1. vanadium disilicide (VSi₂) [P6₂22], freestanding nanowire (growth direction [21̄1̄0], diameter 0.79 nm), periodic V₆Si₁₂ cell of 18 atoms, current parallel to the wire, at 300 K: r2SCAN (remark: not checked against measurements; partly reconstructed from the ideal cut; magnetic here, unlike the bulk, perhaps spuriously; functionals differ widely on its moments) ballistic conductance G_b 2.06 G₀, G_ballistic/A 0.322 ×10¹⁵ S/m², specific ballistic conductance (G/A) divided by its bulk value 0.789, relative conductivity σ/σ_bulk (constant-τ approximation, same τ for both) 0.758, ballistic conductance fraction max(G↑, G↓)/(G↑ + G↓) 50 %
2. aluminum (Al) [Fm3̄m], cleavage along a (111) plane doped with V at Al sites, 3.63 V atoms/nm² (1 per 4 primitive surface cells), charge-neutral supercell, cleaved between atomic layers 2.30 Å apart: PBEsol on rescaled r2SCAN geometries (remark: the same calculation in r2SCAN missed its lab check; may be of another magnetic state) relaxed ΔW_sep per V atom (bulk-to-surface E_seg, negative if embrittling) 0.51 eV, relative change in relaxed work of separation with respect to the pure crystal 15.1 %
3. HNMe2 adsorbed on α-cristobalite SiO2(101) with 4.9 single silanols per nm², molecular adsorption, coverage 0.61 nm⁻²: CCSD(T)-corrected RPA+rSE//r2SCAN+rVV10 (remark: this method missed its lab check) adsorption energy, negative when adsorption is favourable -0.81 eV
4. substitutional N at the O site in amorphous In₂O₃, 4-fold O site, pre-defect In–O distances 2.12/2.12/2.18/2.25 Å: HSE06 (remark: a learned potential made the glass; not checked against measurements, and a related check on crystals missed; the RPA puts such levels lower in energy; one site in one model) (+1/−1) defect level below the bottom of the conduction band 0.64 eV
5. scission of surface-bound O₂ to 2 surface-bound O atoms on the N/Ti termination of TiN(100): optB88-vdW//rev-vdW-DF2 (remark: not checked against measurements) reaction energy E_rxn, non-interacting separate adsorbates -3.22 eV
6. monoclinic gallium oxide, hafnium-nitrogen pair (Hf_Ga–N_O), charge 0, at a 4-fold site of O and a 6-fold site of Ga, C1 symmetry, atom: the defect's N, with 3 Ga and 1 Hf as neighbours: r2SCAN largest wavenumber from the one-atom partial Hessian (rest of the lattice frozen) 787 cm⁻¹, second-highest vibrational wavenumber from the single-atom partial Hessian (all other atoms frozen) 607 cm⁻¹, Einstein wavenumber along the softest principal axis (all other atoms fixed) 543 cm⁻¹
7. C2H2 adsorbed on Ir(111) precovered with 16.5 Si per nm², 1.03 nm² cell: rev-vdW-DF2 (remark: this method missed its lab check on clean surfaces; the surface itself rearranges; the layer has a lower arrangement that the search missed; the layer is metastable) surface binding energy of the adsorbate, E_b (negative if bound) -3.37 eV, E_ads − E_ads(clean surface), positive if weaker -0.31 eV
8. amorphous Al2O3 with 7.2 OH per nm², reaction [C6H6N]* + W(CO)6 → [C6H6N]W(CO)5* + CO at a full inhibitor layer of aniline (bound by aniline + OH* → C6H6N* + H2O; 4.5 per nm²), 1.11 nm² cell, gas at 10 Pa: transition-state theory on HSE06-D3(BJ)//r2SCAN+rVV10 (remark: not checked against measurements; a structure isn't fully relaxed; from a constrained structure, not a true saddle; one patch of a glass that a learned potential made; the slab has a lower form; with estimated vibrations) k_B T² d ln k/dT for the reaction from the adsorbed state at 250 °C 5.10 eV, log10 of the first-order rate constant for reaction of the adsorbed species, in s⁻¹, at 250 °C -37.0, log10 of the reaction probability at 250 °C -50.5